1. GdCoAgB2 in I-4m2: PET-OMat-S (machine-learned potential) energy of formation -0.03 eV per atom
2. Al<sub>3</sub>PAsSb in Imm2, #44, lattice parameters set to Ga<sub>3</sub>PAsSb values: PET-MAD-S 1.6+D3(BJ) (machine-learned potential) bulk modulus 70 GPa
3. V<sub>6</sub>Cu<sub>2</sub>CO in P4/mmm, #123: MACE-MPA-0 (machine-learned potential) shear modulus (Hill average) 52.69 GPa, Young's modulus (Hill average) 137.2 GPa, elastic constant C11 246.3 GPa, elastic constant C12 89.88 GPa, elastic constant C13 63.81 GPa, elastic constant C33 149.6 GPa
4. HgZnTe<sub>2</sub> in P-4m2, #115, uniaxial strain ∥ [001]: -3%: DFT-PBE (remark: without LO-TO splitting) top optical phonon 161 cm⁻¹